crystal  space group  case  functional  remark  result
SnGe10Si  #156  neutral germanium vacancy (site 3 of 10), 48-atom simulation cell, with respect to the elemental phases  DFT-PBEsol  doubtful  E_f 2.01 eV
Zr2V3Pt  P63/mmc  (10-10) surface, 4.4 Å film  r2SCAN+SOC  -  computed Eg 0.00 eV
karrooite (Ti2MgO5)  -  vanadium replacing magnesium, substituted fraction x = 1/6  r2SCAN+D3(BJ)-ATM  -  total magnetization of the cell 3 μB
Bi2GaIn6  #12  -  DFT (r2SCAN)  -  minimum nearest-neighbour distance 3.001 angstrom